HISS gives an O dangling bond (backed by three Hf) with Cl in place of the O near the interface of amorphous HfO2 on monolayer WS2 (1.9 Å into the a-HfO<sub>2</sub> from interface 1) (remark: one site in one model; shallow levels aren't counted) a thermodynamically stable charge state over the entire 1L-WS<sub>2</sub> band gap of 0.00 e.